{"compound": "Ag2SrS2", "space_group": "P-3m1", "system": "(10-11) facet, Ag termination above S, from the bulk band edges", "method": "DFT-r2SCAN", "ionization potential [eV]": 4.70}
{"compound": "Zr4YO9", "space_group": "P1", "system": "(10-1) facet, 2 O termination above 2 O and Zr, from the bulk band edges", "method": "DFT-r2SCAN", "ionization potential [eV]": 3.18}